Pb2Te3 (C2/c), temperature: 600, carriers: holes, doping: 19 by strained cells' stresses (r2SCAN+rVV10) → P-wave modulus (AMSET input) 49 GPa
Cd3Se2S (Cc) by strained cells' stresses (r2SCAN+rVV10) → P-wave modulus (AMSET input) 77 GPa
CuZn2GaTe4 (I-42m, #121) by strained cells' stresses (r2SCAN+rVV10) → P-wave modulus (AMSET input) 90 GPa
MgCdO2 (R-3m, #166) by strained cells' stresses (r2SCAN) → P-wave modulus (AMSET input) 257 GPa
ZrSnO3 (R-3) by strained cells' stresses (r2SCAN+U+rVV10) → P-wave modulus (AMSET input) 72 GPa
Pb2Ti4O9F2 (C2/m, #12) by strained cells' stresses (r2SCAN+U) → P-wave modulus (AMSET input) 211 GPa
Cu2CdGeTe2S2 (C2) by strained cells' stresses (r2SCAN+rVV10) → P-wave modulus (AMSET input) 99 GPa
As2Te2Se (R-3m, #166) by strained cells' stresses (r2SCAN+D4) → P-wave modulus (AMSET input) 62 GPa